At the r²SCAN+rVV10 level, (tert-butyl)(dimethylamino)dimethylsilane adsorbed on methyl-functionalized amorphous SiO2 (model of SiOCH) with 2.8 Si-CH3/nm² and 1.4 OH/nm² (in-plane cell area 1.45 nm²) (remark: one patch of a glass that a learned potential made; the slab may have a lower form) shows a d_min(N_molecule–H_surface) of 1.64 Å and a net Bader charge of the adsorbed molecule of 0.08 e.